{"compound": "(O2)_S defect in isolated 1L 1T-HfS2", "method": "HSE06", "remark": "a lower bound, as the guest's own compounds aren't counted; not checked against measurements", "defect formation energy in the neutral charge state, Hf-rich limit, O2 gas as the O reservoir [eV]": -5.94, "defect formation energy in the neutral charge state, S-rich limit, O2 gas as the O reservoir [eV]": -3.28}
{"compound": "Se-site As in free-standing 2H-MoSe2 single layer", "method": "r²SCAN+rVV10", "remark": "a lower bound, as the guest's own compounds aren't counted; not checked against measurements", "defect formation energy in the neutral charge state, Mo-rich limit, elemental solid As reference [eV]": 0.74, "defect formation energy in the neutral charge state, Se-rich limit, elemental solid As reference [eV]": 1.76}
{"compound": "Mo-site Ni in free-standing 2H-MoS2 single layer", "method": "rev-vdW-DF2", "remark": "not checked against measurements", "formation energy in the neutral charge state with chemical potentials from fcc Ni and bcc Mo [eV]": 4.57}
{"compound": "Nb on Zr's site in free-standing monolayer 1T-ZrSe2", "method": "r²SCAN+rVV10", "remark": "not checked against measurements", "formation energy when neutral (from bcc Nb and hcp Zr) [eV]": 2.32}
{"compound": "free-standing 1T-PtS2 monolayer with P at the S site", "method": "r²SCAN+rVV10", "remark": "a lower bound, as the guest's own compounds aren't counted; not checked against measurements", "formation energy of the defect in its neutral state, Pt-rich, with P from black P [eV]": 0.58, "formation energy of the defect in its neutral state, S-rich, with P from black P [eV]": 1.13}
{"compound": "S-site Mn in free-standing 2H-WS2 single layer", "method": "HSE06", "remark": "a hybrid suits the metal reservoir poorly; a lower bound, as the guest's own compounds aren't counted; not checked against measurements", "neutral defect formation energy under W-rich conditions, with μ_Mn referenced to α-Mn [eV]": 1.55, "neutral defect formation energy under S-rich conditions, with μ_Mn referenced to α-Mn [eV]": 2.92}
{"compound": "C_Se defect in a free-standing InSe monolayer", "method": "HSE06", "remark": "a lower bound, as the guest's own compounds aren't counted; not checked against measurements", "formation energy of the neutral defect under In-rich conditions, with C from graphite [eV]": 3.83, "formation energy of the neutral defect under Se-rich conditions, with C from graphite [eV]": 5.12}
{"compound": "(NH)_Se defect in isolated 1L 1T-PtSe2", "method": "rev-vdW-DF2", "remark": "a lower bound, as the guest's own compounds aren't counted; not checked against measurements", "formation energy of the defect in its neutral state, Pt-rich, with N from N2 gas and H from H2 gas [eV]": 0.80, "formation energy of the defect in its neutral state, Se-rich, with N from N2 gas and H from H2 gas [eV]": 1.24}
{"compound": "single Sn-for-B substitution adjacent to adsorbed atomic hydrogen in a monolayer of hexagonal BN in vacuum", "method": "r²SCAN+rVV10", "remark": "depends on the cell's size; not checked against measurements", "formation energy when neutral (from α-Sn, H2 gas and α-B) [eV]": 4.19}
{"compound": "carbon substituting for sulfur in a free-standing 2H Janus MoSSe single layer", "method": "rev-vdW-DF2", "remark": "not checked against measurements", "formation energy when neutral (from graphite and α-S) [eV]": 3.72}
{"compound": "freestanding β-phase ZrNCl monolayer with one Zr atom replaced by N", "method": "r²SCAN+rVV10", "remark": "not checked against measurements", "formation energy when neutral (from N2 gas and hcp Zr) [eV]": 10.93}
{"compound": "free-standing 1T-SnS2 monolayer with Na at the Sn site", "method": "HSE06", "remark": "the same atoms are lower as another defect; not checked against measurements", "E_form (neutral, ref. bcc Na and α-Sn) [eV]": 2.04}